DFT results

The (100) surface of Co3Zn (space group Fm-3m) (another cut) was studied in r2SCAN meta-GGA, where its surface energy equals 2.23 J/m2.